Sr4Ca3Ag [P4/mmm] by DFT-r2SCAN → density 2.72 g/cm³
Ba5As3 [P63/mcm] by r2SCAN+rVV10 → density 5.13 g/cm³